Simulation summary

| compound | symmetry | case | method | remark | result |
|---|---|---|---|---|---|
| orthorhombic Ca2CuO3 | Immm | Y substitutional on Ca, 25% Y doping | PBEsol | - | near-Fermi-level density of states (DOS, window half-width ≈ 0.4 eV) 0.234 states/eV per atom |
| trigonal Ag3Cu2Al3 | P3m1 | neutral missing Al atom (next to 6 Ag and 6 Al), 32-atom simulation cell | PBEsol | - | near-Fermi-level density of states (DOS, window half-width ≈ 0.4 eV) 0.306 states/eV per atom |
| orthorhombic Sr2Pd3GaGe4 | C222 | - | PBEsol | - | near-Fermi-level density of states (DOS, window half-width ≈ 0.4 eV) 0.424 states/eV per atom |
| hexagonal Zr3AlN2 | P63/mmc | Hf substitutional on Zr (6-fold site), 1 of 24 replaced | optPBE-vdW | - | near-Fermi-level density of states (DOS, window half-width ≈ 0.4 eV) 0.450 states/eV per atom |
| SrCu3Si2 | P63/mmc | Ge substituting for Si, 1 in 12 | HISS | - | near-Fermi-level density of states (DOS, window half-width ≈ 0.4 eV) 0.326 states/eV per atom |
| rhombohedral In3Al4P4Sb3 | R3m | neutral Al self-interstitial, 42-atom simulation cell | OFR2 | - | near-Fermi-level density of states (DOS, window half-width ≈ 0.4 eV) 0.180 states/eV per atom |
| tetragonal Ti2WGe2 | P4/mbm | Zr substitutional on Ti, 1 of 12 replaced | LDA | - | near-Fermi-level density of states (DOS, window half-width ≈ 0.4 eV) 0.461 states/eV per atom |
| fluorite-type PtAl2 | - | - | r2SCAN+rVV10 | - | near-Fermi-level density of states (DOS, window half-width ≈ 0.4 eV) 0.373 states/eV per atom |
| tetragonal Pd5InSe | P4/mmm | Sn substitutional on In, 1 of 4 replaced | optB86b-vdW | - | near-Fermi-level density of states (DOS, window half-width ≈ 0.4 eV) 0.477 states/eV per atom |
| tetragonal CaCu4Sb2 | P42/mnm | - | MS0 | - | near-Fermi-level density of states (DOS, window half-width ≈ 0.4 eV) 0.271 states/eV per atom |
| MoSi2-type Cr2Al | - | In substitutional on Al, 1 of 9 replaced | LDA | doubtful: the average over energy may be far from the value at the Fermi level itself, and can even change the other way | near-Fermi-level density of states (DOS, window half-width ≈ 0.4 eV) 0.806 states/eV per atom |
| hexagonal Sc2HfZn6 | P6/mmm | neutral missing Zn atom, 27-atom simulation cell | PBEsol | - | near-Fermi-level density of states (DOS, window half-width ≈ 0.4 eV) 0.727 states/eV per atom |
| tetragonal Y4Rh3Pt | P4/mmm | neutral missing Rh atom (site 1 of 3), 32-atom simulation cell | HSE06 | - | near-Fermi-level density of states (DOS, window half-width ≈ 0.4 eV) 0.439 states/eV per atom |
| tetragonal Ca6AuAg | I4/mmm | neutral interstitial Ar atom, 32-atom simulation cell | PBEsol | doubtful: it relaxed to a cell whose proportions differ from the given one's by over 8% | near-Fermi-level density of states (DOS, window half-width ≈ 0.4 eV) 0.880 states/eV per atom |
| hexagonal HfN | P63/mmc | - | HSE06 | - | near-Fermi-level density of states (DOS, window half-width ≈ 0.4 eV) 0.199 states/eV per atom |
| Ba2In7Al | C222 | Pb substituting for In (site 1 of 5), 1 in 21 | HSE06 | - | near-Fermi-level density of states (DOS, window half-width ≈ 0.4 eV) 0.259 states/eV per atom |
| MnPd6Bi | P4/mmm | neutral Pd vacancy (next to 4 Bi and 8 Pd), 32-atom cell | HSE06 | - | near-Fermi-level density of states (DOS, window half-width ≈ 0.4 eV) 0.388 states/eV per atom; DOS spin polarization near E_F -5.44 %; net magnetic moment of the simulation cell (spin only) 19.05 Bohr magnetons; largest local spin magnetic moment μ_spin 4.506 Bohr magnetons |
| WCo | P63/mmc | - | SOGGA | - | near-Fermi-level density of states (DOS, window half-width ≈ 0.4 eV) 0.925 states/eV per atom |
| TiAl3 | I4/mmm | Hg substituting for Al (site 1 of 5), 4.17% Hg | PBEsol | - | near-Fermi-level density of states (DOS, window half-width ≈ 0.4 eV) 0.420 states/eV per atom |
| Sc4Ir3Ni | I4/mmm | - | r2SCAN | - | near-Fermi-level density of states (DOS, window half-width ≈ 0.4 eV) 0.407 states/eV per atom |
| cubic UNi4In | F-43m | Cd substitutional on In, 1 of 4 replaced | LDA | doubtful | near-Fermi-level density of states (DOS, window half-width ≈ 0.4 eV) 1.758 states/eV per atom; net magnetic moment of the simulation cell (spin only) 0.003 Bohr magnetons |
| rhombohedral LaB2C | R-3m | neutral missing La atom (3-fold site), 48-atom simulation cell | TM | - | near-Fermi-level density of states (DOS, window half-width ≈ 0.4 eV) 0.306 states/eV per atom |
| tetragonal ordered CaIn2.5Ga0.5 | I4/mmm | - | PBEsol | - | near-Fermi-level density of states (DOS, window half-width ≈ 0.4 eV) 0.486 states/eV per atom |
| tetragonal Ti8AgAuGa6 | I4/mmm | - | SCAN+rVV10 | - | near-Fermi-level density of states (DOS, window half-width ≈ 0.4 eV) 0.732 states/eV per atom; energy relative to the composition-weighted average of Ti4AuGa3 and Ti4AgGa3 in their P4/mmm forms -7.195 meV/atom |